DFT results

[DFT (r2SCAN)] amorphous form of InGaZnO4, O atom (bonded to 1 Ga and 2 Zn; 3.38 Å from the defect) at an O vacancy (charge 0; the missing O was bonded to 2 In, 1 Ga and 1 Zn; nearest metals In at 1.9 Å, Zn at 2.0 Å, Ga at 2.0 Å, In at 2.1 Å and Zn at 3.3 Å) (remark: such values missed their lab check; a learned potential made the glass): C_Q (e²qQ/h) of ¹⁷O = 4.77 MHz, electric-field-gradient (EFG) asymmetry η = 0.29